First-principles data

Tb6Br7 (C2/m)
functional: r2SCAN+rVV10
elastic constant (C46): -2.4 GPa

Pd14NiSb (Amm2), 121Sb Mössbauer spectrum
functional: DFT-r2SCAN
isomer shift against InSb (Sb): 1.77 mm/s
quadrupole coupling (Sb): 2.14 mm/s
field gradient Vzz (Sb): -4.88 ×10²¹ V/m²
field gradient's asymmetry (Sb): 0.26

SnGa3Mg3 (Cmmm)
functional: DFT-r2SCAN
formation energy: -0.06 eV/atom

La3Pd (Cmcm)
functional: DFT-r2SCAN
field gradient Vzz (Pd): 9.98 ×10²¹ V/m²
field gradient's asymmetry (Pd): 0.46
quadrupole coupling size (Pd): 159 MHz
highest NQR line (Pd): 46.0 MHz

Rh12Y2As7 (P-3)
functional: DFT-r2SCAN
electrons per atom (filled shells, As 4p): 3.4
band centre from the Fermi level (filled shells, As 4p): -5.20 eV

Pd5Se4 (P21/c)
functional: DFT-r2SCAN
mean Bader basin volume (Pd): 17.1 Å³
mean Bader basin volume (Se): 20.9 Å³

Zr2NiRh (Amm2)
functional: DFT-r2SCAN
elastic constant (C44): 19.2 GPa
elastic constant (C55): 52.4 GPa
elastic constant (C66): 66.1 GPa

GaCu2Se2S (Cc)
functional: DFT-r2SCAN
remark: metallic, and in good metals electrons carry most of the heat
bulk over shear modulus: 2.80
longitudinal sound speed: 4.59 km/s
transverse sound speed: 2.26 km/s
mean sound speed: 2.54 km/s
Debye temperature: 277 K
minimum lattice thermal conductivity: 0.68 W/(m K)